{"formula": "Al4TeSe2S", "sg": "P3m1", "case": "neutral Se monovacancy (VSe) (site 1 of 2), 32 atoms per supercell", "xc": "PBE+D3", "theoretical energy gap between occupied and unoccupied states [eV]": 0.169, "theoretical max. energy gap near EF [eV]": 0.337}
{"formula": "ordered GaTe0.5Se0.5", "sg": "R3m", "case": "freestanding sheet, layer number N = 1", "xc": "PBEsol+D3", "remark": "doubtful", "E_vac − E_CBM [eV]": 4.12}
{"formula": "w-boron nitride", "case": "neutral B interstitial (B_i), 48 atoms per supercell", "xc": "DFT (r2SCAN)", "remark": "doubtful", "maximum local spin moment [Bohr magnetons]": 0.386}
{"formula": "Co3Ni2Si10", "sg": "C2/m", "xc": "DFT (LDA)", "formation energy [eV/atom]": -0.59}